TaNbSe3 in P2_1/m, monoclinic (under 6 GPa pressure) was studied in PBE, where its lattice constant a equals 6.473 angstrom, its cell parameter along the b axis equals 3.356 angstrom, its lattice parameter c equals 9.066 angstrom, its mass density equals 8.855 g/cm³, its ⟨d_NN⟩ equals 2.561 angstrom and its shortest Se–neighbor distance in the first coordination shell equals 2.517 angstrom. PdNiGeSi in Pmn2_1, orthorhombic was studied in PBEsol, where its lattice constant a equals 3.422 angstrom, its cell parameter along the b axis equals 5.496 angstrom, its lattice parameter c equals 5.926 angstrom, its mass density equals 7.923 g/cm³, its ⟨d_NN⟩ equals 2.365 angstrom and its shortest Ni–neighbor distance in the first coordination shell equals 2.402 angstrom. ordered SnS1.5Se0.5 in P3m1, trigonal (+2% (0001) biaxial strain) was studied in PBE+D3(BJ), where its lattice constant a equals 3.783 angstrom, its lattice parameter c equals 23.10 angstrom, its mass density equals 4.787 g/cm³, its ⟨d_NN⟩ equals 2.640 angstrom, its shortest S–neighbor distance in the first coordination shell equals 2.613 angstrom and its largest S–ligand distance in the first coordination shell equals 2.619 angstrom. Within PBE, a freestanding sheet of ordered Mg0.5Zn0.5Cl2 is found to have a lattice constant a of 3.631 angstrom, a cell parameter along the b axis of 6.283 angstrom, a ⟨d_NN⟩ of 2.499 angstrom and a thickness t measured between outermost atomic centres of 2.757 angstrom. Within PBE, MgPbGe2N4 in Cm, monoclinic (under 5 GPa pressure) is found to have a lattice constant a of 9.057 angstrom, a cell parameter along the b axis of 5.590 angstrom, a lattice parameter c of 5.192 angstrom, a mass density of 6.578 g/cm³, a ⟨d_NN⟩ of 1.924 angstrom and a shortest Pb–neighbor distance in the first coordination shell of 2.289 angstrom. ordered Ge0.125Si0.875 in R3, rhombohedral was studied in PBE, where its lattice constant a equals 9.483 angstrom, its lattice parameter c equals 5.793 angstrom, its mass density equals 2.973 g/cm³ and its ⟨d_NN⟩ equals 2.354 angstrom. NbMo2CN2 in P3m1, trigonal was studied in PBE, where its lattice constant a equals 2.923 angstrom, its lattice parameter c equals 8.550 angstrom, its mass density equals 8.527 g/cm³, its ⟨d_NN⟩ equals 2.185 angstrom, its shortest Mo–neighbor distance in the first coordination shell equals 2.164 angstrom and its largest Mo–ligand distance in the first coordination shell equals 2.209 angstrom. Within PBEsol, Sc2PbZrO6 in R32, rhombohedral is found to have a lattice constant a of 5.647 angstrom, a lattice parameter c of 13.76 angstrom, a mass density of 6.349 g/cm³ and a ⟨d_NN⟩ of 2.051 angstrom.